Computed values

DFT (PBEsol) gives a substitutional Al impurity at the Pt site in fluorite-type PtSn2 (1 out of 8) (remark: doubtful) a density of states N(E) averaged over approximately EF ± 0.4 eV of 0.429 states/eV per atom. r2SCAN meta-GGA predicts that monoclinic VFe2Pd2Pt4 [Cm, monoclinic] (remark: doubtful) has a mean interatomic distance between palladium and its 12 nearest neighbouring atoms of 2.756 angstrom and a mean interatomic distance between platinum and its 12 nearest neighbouring atoms of 2.756 angstrom.